(010) InGa₂AlP₄ surface (Cm), 5.9 Å film by PBE → ionization potential 5.46 eV
GeSiP2 (Cm), sheet, 1 layer by PBE+D3(BJ) (remark: doubtful) → cleavage energy 0.51 J/m2
(001) MnP-type chromium phosphide surface (Pnma), 5.9 Å film by PET-OMat-S (machine-learned potential) → surface energy 2.05 J/m2
(010) ordered Zr₀.₅Ti₀.₅O₂ surface (P2₁/m), 7.7 Å film by AM05 → ionization potential 7.21 eV
Mg₃Bi (Pm-3m), Cd on the Bi site (CdBi), 12.5% Cd by PBE → density of states within about 0.4 eV of the Fermi level 0.378 states/eV per atom
fluorite-type Al2Cu (Fm-3m) by PBEsol → density of states within about 0.2 eV of the Fermi level 0.285 states/eV per atom, mean Fermi velocity 11.41 10⁵ m/s
PtNiGeSi (Pmn21), (100) surface, 5.3 Å film by PW91 (remark: doubtful: it includes the strain energy of another functional's geometry) → surface energy 1.33 J/m2
Si₁₃C₃ (Pm), neutral Si vacancy defect (VSi) (site 4 of 13), 32-atom cell by GFN1-xTB (tight binding) → density of states within about 0.4 eV of the Fermi level 0.215 states/eV per atom